{"compound": "Sr3Cu4O8", "space_group": "Ibam", "method": "r²SCAN+U", "largest atomic moment [μB]": 0.64, "magnetisation [T]": 0.00, "lead of parallel spins over the best other order [meV per magnetic atom]": -13}
{"compound": "KCo2Sb2", "space_group": "I4/mmm", "method": "r²SCAN", "largest atomic moment [μB]": 1.61, "magnetisation [T]": 0.00, "size of the spin polarisation at Fermi level [%]": 0.00}
{"compound": "FeZn", "space_group": "P4/mmm", "method": "r²SCAN", "largest atomic moment [μB]": 2.73, "magnetisation [T]": 1.18, "size of the spin polarisation at Fermi level [%]": 38, "lead of parallel spins over the best other order [meV per magnetic atom]": 49}
{"compound": "Ni5O8", "space_group": "R-3m", "method": "r²SCAN+U", "largest atomic moment [μB]": 1.67, "magnetisation [T]": 0.00, "lead of parallel spins over the best other order [meV per magnetic atom]": -106}